DD-PBE0 on HSE06 geometries run on wurtzite AlN (space group P63mc), Hf on Al's site, charge 0, spin 1/2, about Cs symmetry, nucleus: Al with 4 N at 1.87 to 1.90 Å, 5.27 Å from the atom with the most spin finished: quadrupole coupling constant CQ(²⁷Al) = 2.19 MHz, integrated spin magnetization in the atom's Voronoi volume = 0.007 electrons
HSE run on alpha-Al2O3 (space group R-3c), Cl on O's site next to Ga on Al's site, charge +2, spin 1/2, about C1 symmetry, nucleus: Al with 5 O at 1.77 to 2.04 Å and 1 Cl at 2.27 Å, 2.01 Å from the atom with the most spin finished: quadrupole coupling constant CQ(²⁷Al) = 7.29 MHz, ηQ = 0.89, integrated spin magnetization in the atom's Voronoi volume = -0.005 electrons, integrated s spin density inside the atomic PAW sphere = -0.001 electrons, PAW-sphere p spin population of the atom = -0.002 electrons, d contribution to the site's PAW-sphere spin magnetisation = -0.001 electrons